When the band of the rock of SiH3 bonded to O (2 modes per cell) at the reacting site before the step O-H* + O-SiH3* → (O)2SiH2* + H2 (earlier: SiH3(NiPr2) binds at O-H and loses NiPr2 as HNiPr2) on amorphous SiO2 with 4.1 OH per nm² (1.5 nm² cell) is calculated with PBEsol (remark: not checked against measurements; one small patch, and a learned potential made the glass; less sure, as it couples to atoms that were held), the infrared intensity I$_⊥$ (per cell, field perpendicular to the surface plane) is 18 km/mol. When the band of the antisymmetric N-H stretch of NH2 bonded to Si (4 modes per cell) at the reacting site before the step N-H* + MoO2Cl2 → N-MoO2Cl* + HCl on Si(100)-2×1 saturated with one NH$_2$ and one H per dimer (NH$_2$ groups aligned on one side of the row) (1.2 nm² supercell) is calculated with rev-vdW-DF2 (remark: not checked against measurements), the infrared intensity I$_⊥$ (per cell, field perpendicular to the surface plane) is 3.0 km/mol.